The reaction Si-H + HBr → Si-Br + H2 of one molecule with one Si-H bond in hydrogenated amorphous silicon carbonitride (a-SiCN:H, 21 at.% H, Si46N32C26H28 cell) (at one 1.49 Å bond picked for a low transition state, with the attacked Si bonded to H at 1.49, N at 1.77, C at 2.01 and C at 2.08 Å, and the leaving H to 1 Si, in the product) was studied in r2SCAN+rVV10 (remark: the glass is a bond-switching model; the molecule splits at another bond first), where its interatomic distance from the attacked Si center to the Br of the reacting molecule equals 2.30 Å.